Within r²SCAN, Zr5CoRu4 in P4/mmm is found to have a site moments (Co) of 1.61 μB.

LaHfFe10 in Pmmm was studied in r²SCAN, where its site moments (La) equals -0.31 μB and its site moments (Hf) equals -0.53 μB.

Within r2SCAN+rVV10, KPdPu2Se4 in Cmcm is found to have a site moments (Pd) of -0.22 μB and a site moments (Pu) of 4.71 μB.

Within r²SCAN, MnAu3 in Pmmn is found to have a site moments (Mn) of 4.31 μB.